Simulation summary

[HSE06] substitutional C on an O site near the amorphous HfO₂/amorphous InGaZn₄O₇ interface, 0.2 Å into the a-HfO₂ from interface 1 (remark: one site in one model; one charge is only metastable; includes a wider rearrangement of the stack; an unsure charge correction; its depth differs with its charge; this method missed its lab check): defect level (+6/+5) above E_V of a-InGaZn₄O₇ = 3.13 eV
[HISS] substitutional Zn on an Al site near the amorphous Al₂O₃/amorphous InGaZn₄O₇ interface, site in the amorphous Al₂O₃ film, 5.2 Å off interface 1, CN = 4 (O) (remark: one site in one model; a metastable level in HSE06; involves a charge at which the stack's own anions bond to each other; the same calculation in HSE06 missed its lab check): defect level (+1/0) above E_V of a-InGaZn₄O₇ = 1.66 eV